Calculations on NbBO4 [I4_1/amd] with r2SCAN+rVV10 yield an E_form of -2.86 eV per atom.

Calculations on Sb2As2Te9 [C2221] (no spin) with r2SCAN yield an E_form of -0.02 eV per atom.